Calculated properties

1. MgCp2 adsorbed on fluorinated wurtzite ZnO(10-10), with 11.9 F per nm², molecularly adsorbed at 0.75 per nm²: r2SCAN+rVV10 (remark: partly dissociated, with a bond stretched by over 18%; the gap nearly closes, so it's sensitive to the cell and method; the surface is metastable, as it has a lower form; a bond of the surface opens) shortest bond from adsorbate C to surface Zn 2.10 Å, shortest bond from adsorbate Mg to surface F 2.01 Å, largest change in Mg-C bond length on adsorption 1.539 Å, largest change in C-C bond length on adsorption 0.032 Å